Formula, Method, Distance to the nearest Os atom (at the easiest hop's saddle) [Å], Height above the clean surface's outermost atom (at the easiest hop's saddle) [Å], Bader charge (at the easiest hop's saddle) [e], Magnitude of its Hirshfeld spin moment (at the easiest hop's saddle) [μB]
Rh monomer on Os(0001), r2SCAN+rVV10, 2.43, 1.97, -0.09, 0.63